Calculated properties

wurtzite AlN with Hf on 6.25% of the cation sites and compensating vacancies on 2.08% of the cation sites, (0001) film at +2% biaxial strain, one quasi-random Al44Hf3N48 cell, uniform polarization reversal through the layered hexagonal structure
functional: LDA
remark: the same calculation in r2SCAN+rVV10 missed its lab check; real films switch at far lower fields
intrinsic coercive field from the path's steepest slope (forward): 18.9 MV/cm
intrinsic coercive field from the path's steepest slope (backward): 18.9 MV/cm

amorphous Ga-Zn oxide (Ga:Zn = 1:5), O atom (bonded to 4 Zn at 1.97 to 2.14 Å), defect-free, quenched sample 5
functional: r2SCAN with semicore states
remark: such values missed their lab check; a learned potential made the glass
quadrupole coupling C_Q of ¹⁷O: -1.73 MHz

LaAlO3 (amorphous), reaction Al-O + NH3 → Al-NH2 + H-O of one molecule with one Al-O bond, at one 1.78 Å bond of the attacked AlO4 unit, selected for low transition-state energy, the leaving O bound to 2 Al and 2 La at 99°, 109° and 136° from the bond
functional: transition-state theory on r2SCAN+rVV10
remark: not checked against measurements; a learned potential made the glass; other bonds change too; may be several orders of magnitude too high; the search is unsure in glasses with a metal; includes a lasting rearrangement of the glass; no tunnelling or back reaction
log10 of the rate per bond in s⁻¹ (in equilibrium with the gas at 1 bar, 25 °C): -2.8

(10-10) surface of GaN with one NH2 group on each outermost gallium atom and one hydrogen atom on each outermost nitrogen atom, reaction N-H* + WF6 → N-WF5* + HF (first ligand exchange), calculated in a cell of 0.99 square nanometers
functional: r2SCAN+rVV10
remark: other bonds change too; charges from the smooth valence density
Bader charge of the reacting N atom at the transition state: -1.36 e
Bader charge of the reacting H atom at the transition state: 0.60 e
Bader charge of the reacting W atom at the transition state: 3.18 e
Bader charge of the reacting F atom at the transition state: -0.73 e

a-In-Ga-O (cation ratio In:Ga = 1:5), O atom (bonded to 3 Ga at 1.87 to 1.94 Å), defect-free quenched configuration #3
functional: r2SCAN with semicore states
remark: such values missed their lab check; a learned potential made the glass
quadrupole coupling C_Q of ¹⁷O: 6.57 MHz

iridium monosilicide (Pnma, orthorhombic), MnP structure with b < a < c, sheared on the (100) plane in the [010] direction, remaining stresses relaxed to zero
functional: r²SCAN
volume change (at 1.4% shear strain): 0.0 %
volume change (at 3.5% shear strain): 0.1 %
volume change (at 7% shear strain): 0.4 %
volume change (at 10.5% shear strain): 1.0 %
volume change (at 12.2% shear strain): 1.4 %
volume change (at 14% shear strain): 1.9 %

molybdenum monocarbide (P-6m2, hexagonal), Os in solid solution, rich limits from the elemental reference phases or the onset of spontaneous vacancy formation, neglecting secondary compound phases
functional: optB86b-vdW on r2SCAN geometries
remark: not checked against measurements
equilibrium activation energy of diffusion as an interstitial, from its most stable site (Mo-rich): 10.31 eV
equilibrium activation energy of diffusion as an interstitial, from its most stable site (C-rich): 10.76 eV

reactant complex of the gas-phase oxidative addition Rh(EtCp) + CH3CH2I → Rh(C2H5)(EtCp)I, triplet electronic state
functional: ωB97X-D3(BJ)
C-I distance (bond that the reaction breaks): 2.13 Å
C-I Mayer bond order (bond that the reaction breaks): 1.00
Rh-C distance (bond that the reaction forms): 3.69 Å
Rh-C Mayer bond order (bond that the reaction forms): 0.00
Rh-I distance (bond that the reaction forms): 2.60 Å
Rh-I Mayer bond order (bond that the reaction forms): 0.57

zinc oxide (P6_3mc, hexagonal), hexagonal wurtzite, hydrostatic pressure held at 4 GPa, shear in the (0001)[1-100] system, other stresses kept at their hydrostatic values, stress and strain zeroed after pressurization
functional: PBEsol
remark: not checked against measurements
ideal shear strength (first peak of the true stress): 7.00 GPa
engineering shear strain at the peak stress: 31.5 %

diamond (carbon), B_C-S_C pair, global-minimum configuration found for each charge state
functional: DD-r2SCAN
relaxation volume (charge +1, Fermi level at the valence band top): 8.8 Å³
relaxation volume (charge +1, Fermi level at the conduction band bottom): 9.7 Å³
slope of the formation energy with tensile biaxial strain in the (001) plane (charge +1, Fermi level at the valence band top): -460 meV/%
slope of the formation energy with tensile strain under uniaxial stress along [110] (charge +1, Fermi level at the valence band top, minimum over orientations): -233 meV/%
slope of the formation energy with tensile strain under uniaxial stress along [110] (charge +1, Fermi level at the valence band top, maximum over orientations): -222 meV/%

H interstitial near the SiO2–Si(001) interface, depth 2.7 Å in amorphous SiO2 measured from interface 1, 1 O bonds in the +1 charge state, 1 Si bonds in the -1 charge state, E_F at VBM(Si), chemical potential from isolated H2
functional: HSE06
remark: one site in one model; its depth differs with its charge; not checked against measurements
formation energy (charge +1): 0.97 eV

dissociation of adsorbed Al(CH3)3I into Al(CH3)3* and I* on Al-terminated ZrAl3(110) (D0₂₃ structure)
functional: RPBE//rev-vdW-DF2
remark: an adsorbate has partly split; only an estimate, as no saddle converged
activation barrier from the adsorbed reactant: 0.11 eV

diamond cubic Si (Fd-3m), Sn on Si's site next to Zn on Si's site, in its lowest form at each charge
functional: HSE06
remark: a charge isn't stable at this strain
change in formation energy at -2% biaxial strain in the (001) plane in the most favourable orientation (charge -2, Fermi level at the valence band top): 2 meV
change in formation energy at +2% biaxial strain in the (001) plane in the most favourable orientation (charge -2, Fermi level at the valence band top): -555 meV

AlAs:Mg (F-43m, N_Mg = 3.4×10²⁰ cm⁻³, 1.56% of Al sites), periodically doped with neutral impurities, r2SCAN cell parameters from before doping, excluding SOC
functional: LAK on r2SCAN geometries
remark: the same calculation in HSE06 missed its lab check
optical effective mass (undoped host with as many holes in rigid bands): 0.553 m_e
unscreened plasma energy (undoped host with as many holes in rigid bands): 0.923 eV

trinickel aluminide (Pm-3m, cubic), bound S–vacancy pair, with the vacancy on the Al site,, S neighboring 12 Ni, incl. Al vacancy formation, μ_S from S2(g), μ_Al from pure Al
functional: r2SCAN+rVV10 on rescaled r2SCAN geometries
remark: not checked against measurements; run without spin, though r2SCAN would give the crystal moments
solution energy (without zero-point energy): 1.31 eV
solution energy (with zero-point energy from r2SCAN): 1.32 eV

the aqueous cleavage of the Ga-As bond of Ga(OH)2(H2O)-AsH2 (a cluster model of GaAs) by OH⁻, no further explicit waters, etchant at 1 mol/L, hydrolysis
functional: DLPNO-CCSD(T)/CBS//B3LYP-D4 plus ωB97M-V/SMD solvation
remark: this method missed its lab check; includes the metal's uptake of water; the metal may hold too few waters; with so few waters the separated reactants lie too high, so the etchant seems too reactive
Gibbs energy of the first transition state relative to the separated reactants (Ga-O forms and Ga-As breaks, 25 °C): 4.8 kJ/mol

gaseous In(EtCp)Me2, name: (ethylcyclopentadienyl)dimethylindium
functional: G0W0@ωB97X-D3(BJ)//ωB97X-D3(BJ)
remark: not checked against measurements
binding energy of occupied level 20 (counted from the highest, with levels of like energy grouped): 26.3 eV

otherwise H-covered AlN(0001), reaction GaCl(g) + NH2* → NH(GaHCl)* (insertion in a surface bond) at a surface Al atom, H on three top atoms in four, a neighbouring Al bears H, 1.00 nm² cell
functional: HSE06-D3(BJ)//r2SCAN+rVV10
remark: not checked against measurements; a lower path may exist; the surface rearranged as it relaxed
activation barrier (from the adsorbed state): 2.67 eV
transition-state energy (relative to the separated reactants): 0.22 eV

Si/V_C-graphene (one Si atom, single vacancy, free-standing sheet)
functional: RPBE-D3(0) on r2SCAN+rVV10 geometries
remark: r2SCAN+rVV10 missed the one such barrier measured; partly strain, at r2SCAN+rVV10's lattice constant
energy relative to an adatom on the pristine sheet (at the transition state for passing through): -6.26 eV

the gas-phase dissociation Mg(OH)(acac)⁻ → Mg(OH)⁻ + acac, acac: acetylacetonato
functional: ωB97M-V//ωB97X-D3(BJ)
remark: not checked against measurements
dissociation energy at 0 K: 4.26 eV

a-In-Ga-O (cation ratio In:Ga = 1:2), Ga atom (bonded to 4 O at 1.80 to 1.90 Å) (the 3rd highest in coupling of 5 such), defect-free quenched configuration #6
functional: r2SCAN with semicore states
remark: such values missed their lab check; a learned potential made the glass
quadrupole coupling C_Q of ⁷¹Ga: 10.4 MHz

stibnite antimony trisulfide, point defect Na_i
functional: DD-RSH-CAM
remark: this charge state isn't settled
distance from the Na atom to its nearest neighbour, S (charge -1): 2.58 Å

adsorbed NO on a bare monoclinic HfO2 (001) surface, undissociated, 0.95 molecules/nm²
functional: rev-vdW-DF2//r2SCAN+rVV10
remark: not checked against measurements; the surface is metastable, as it has a lower form; a bond of the surface opens
adsorption energy (negative if bound): -0.95 eV

a-Ga-Zn-O (cation ratio Ga:Zn = 1:1), Zn atom (bonded to 4 O; 2.28 Å from the defect) at interstitial H (charge -1; as a hydroxyl; nearest metals Zn at 2.3 Å, Zn at 2.5 Å, Zn at 2.6 Å, Zn at 2.6 Å and Ga at 2.8 Å)
functional: HSE06 on r2SCAN geometries
remark: such values missed their lab check; a learned potential made the glass; metals trap two of the electrons
quadrupole coupling C_Q of ⁶⁷Zn: -18.6 MHz